DFT results

According to r2SCAN, Mn<sub>3</sub>CoPd<sub>12</sub> (space group #123) has a site-resolved magnetic moment (Co) of 2.35 μ_B.
According to r2SCAN, NiCu<sub>3</sub> (space group #65) has a site-resolved magnetic moment (Ni) of 0.40 μ_B.
According to r2SCAN, Ti<sub>4</sub>Fe<sub>7</sub>Ge<sub>6</sub> (space group #229) has a site-resolved magnetic moment (Ti) of -0.10 μ_B and a site-resolved magnetic moment (Ge) of -0.02 μ_B.
According to r2SCAN, LaYNb (space group P4/nmm) has a site-resolved magnetic moment (Y) of 0.20 μ_B.
According to r²SCAN+U, MnAm2SbO7 (space group Imma) has a site-resolved magnetic moment (Mn) of 3.70 μ_B.
At the r2SCAN level, AmZrF<sub>6</sub> (space group #67) shows a site-resolved magnetic moment (Am) of 6.32 μ_B.
According to r2SCAN, Cs5AmO6 (space group C2/m) has a site-resolved magnetic moment (Am) of 2.48 μ_B.
At the r²SCAN+rVV10 level, NaLiNbCl<sub>6</sub> (space group #163) shows a site-resolved magnetic moment (Nb) of 0.64 μ_B.
At the r2SCAN level, HfCrRuAl (space group #216) shows a site-resolved magnetic moment (Hf) of -0.09 μ_B, a site-resolved magnetic moment (Cr) of 3.06 μ_B and a site-resolved magnetic moment (Al) of -0.06 μ_B.
According to r2SCAN, Sc<sub>6</sub>RhAl<sub>2</sub> (space group #189) has a site-resolved magnetic moment (Rh) of 0.09 μ_B and a site-resolved magnetic moment (Al) of -0.07 μ_B.
According to r²SCAN+U+rVV10, TlMgVBr<sub>6</sub> (space group #5) has a site-resolved magnetic moment (V) of 1.86 μ_B.
According to r2SCAN, Ca<sub>4</sub>PuZr<sub>3</sub>N<sub>8</sub> (space group #166) has a site-resolved magnetic moment (Pu) of 3.56 μ_B.
At the r2SCAN level, Y<sub>6</sub>InAl (space group #123) shows a site-resolved magnetic moment (In) of -0.08 μ_B and a site-resolved magnetic moment (Al) of -0.07 μ_B.
At the r²SCAN+U level, Ni(VO)<sub>2</sub>(PO<sub>4</sub>)<sub>2</sub>·4H<sub>2</sub>O (space group #87) shows a site-resolved magnetic moment (Ni) of 1.72 μ_B and a site-resolved magnetic moment (V) of 0.73 μ_B.
According to r2SCAN, CeRuPO (space group #129) has a site-resolved magnetic moment (Ce) of 0.65 μ_B.
According to r2SCAN, V<sub>2</sub>Fe<sub>3</sub>Pt<sub>4</sub> (space group #12) has a site-resolved magnetic moment (V) of -1.67 μ_B.
According to r²SCAN+U+rVV10, NaTl<sub>2</sub>CrBr<sub>6</sub> (space group #14) has a site-resolved magnetic moment (Cr) of 2.90 μ_B.
At the r2SCAN level, Sr<sub>6</sub>Sn<sub>2</sub>N (space group #164) shows a site-resolved magnetic moment (N) of 0.04 μ_B.
At the r²SCAN+rVV10 level, FeAuSb<sub>6</sub> (space group #12) shows a site-resolved magnetic moment (Fe) of 0.74 μ_B and a site-resolved magnetic moment (Au) of 0.04 μ_B.
According to r2SCAN, ScHf2Co3 (space group P4/mmm) has a site-resolved magnetic moment (Sc) of -0.27 μ_B and a site-resolved magnetic moment (Hf) of -0.22 μ_B.
At the r2SCAN level, TiV<sub>2</sub>Ir (space group #216) shows a site-resolved magnetic moment (Ir) of 0.12 μ_B.
According to r2SCAN, AsMgO6Pt (space group P-31c) has a site-resolved magnetic moment (Pt) of 0.22 μ_B and a site-resolved magnetic moment (O) of 0.11 μ_B.
According to r²SCAN+rVV10, K<sub>2</sub>Pu<sub>2</sub>Br<sub>7</sub> (space group #65) has a site-resolved magnetic moment (Pu) of 5.23 μ_B.
At the r2SCAN level, CeF8Rb3 (space group I4/mmm) shows a site-resolved magnetic moment (Ce) of -0.04 μ_B and a site-resolved magnetic moment (F) of 0.13 μ_B.